DFT results

compound & space group & case & functional & remark & result \\
\hline
Al1 As1 & F$\bar{4}$3m & primary knock-on aluminum atom, PKA coordinated by 4 As, 144-atom supercell, 0 K, recoil direction [-1 0.15 0.55], 46° from the direction to a bonded neighbor, impact parameter 1.1 Å with the As atom 4.6 Å ahead & r²SCAN molecular dynamics & not checked against measurements & TDE for any surviving defect 28.4 eV; E$_d$ (Frenkel defect, not necessarily of the primary knock-on atom) 28.4 eV \\
Ga1 P1 & F$\bar{4}$3m & primary knock-on gallium atom, 144-atom cell, T = 0 K, struck atom bound to 4 P atoms, initial momentum tilted about 3° from [100] and 53° from the direction of a bonding partner, P atom 4.2 Å forward along the recoil axis at a lateral offset of 1.8 Å & r²SCAN molecular dynamics & not checked against measurements & TDE for any surviving defect 18.0 eV; E$_d$ (Frenkel defect, not necessarily of the primary knock-on atom) 18.0 eV \\
Mg1 O1 & Fm$\bar{3}$m & primary knock-on magnesium atom, [-1 -0.88 -0.23] knock-on in a 184-atom cell at 0 K, 6-fold coordinated by O, launched 42° from the vector to a bonded neighbour, initial line of flight passing 0.6 Å from the Mg atom 2.9 Å ahead & RPBE molecular dynamics & the same calculation in r2SCAN missed its lab check in oxides & TDE for any surviving defect 44.8 eV \\